Simulation summary

formula & case & theory & remark & F 1s binding energy shift relative to F bonded to W in gas-phase WF$_6$ (work function of the adsorbate-free surface added) [eV] \\
\hline
Ru(0001)-(2×2) with 0.25 ML of O in hcp sites & F atom (bonded to W; one of 4 alike) of intact adsorbed WF6, coverage = 0.99/nm2 & PBEsol ΔSCF on r²SCAN+rVV10 geometries & not checked against measurements; partly dissociated, with a bond stretched by over 18%; a bond of the surface opens & -4.43 \\